According to TASK, H-containing B_Si complex near the SiO2/Si(001) interface (model no. 2) (8.0 Å from interface 1 on the Si side) (remark: one site in one model; one charge is only metastable; the same calculation in HSE06 missed its lab check) has a trap energy ET − EV for the 0/-1 transition, referenced to the Si valence band of 1.20 eV.